Within HSE06, SrGeP2O8 in C2/m is found to have a computed smallest direct gap of 6.645 eV and a median energy of the optical transitions of 14.52 eV. Within CAM-B3LYP, monoclinic CaTiP2O8 in C2/m, monoclinic is found to have a computed smallest direct gap of 7.273 eV and a median energy of the optical transitions of 15.66 eV.